Computed values

Within SevenNet-l3i5 (machine-learned potential), CsRbOsO2F4 (space group Cm) (+1.5% biaxial strain in the (001) plane) is found to have a strain energy of 0.932 meV atom⁻¹ and a mean biaxial stress (tension positive) of 0.519 GPa.
Zr2TiRh3 (space group P4/mmm) was studied in r2SCAN meta-GGA, where its ρλ along the c-axis equals 23.15 10⁻¹⁶ Ω m².
Within DFT (PBEsol), CsKRbIrH6 (space group #216) is found to have a V/N of 16 A^3/atom.
InAl4Sb5 (space group #44) (+3% biaxial strain in (001), no Poisson relaxation) was studied in r2SCANh, where its calculated band-gap energy equals 1.4 eV.